{"formula": "CdZn3Se2Te2", "sg": "Pmm2", "case": "neutral Cd vacancy, 32-atom cell, from the pure elements", "xc": "HSE06", "remark": "doubtful: it includes the strain energy of another functional's geometry", "defect formation enthalpy ΔH_f [eV]": 2.66}
{"formula": "orthorhombic CN", "sg": "Pnnm", "case": "aluminum-on-nitrogen substitution, 1 in 16", "xc": "r²SCAN", "substitution energy E_sub [eV]": 4.11}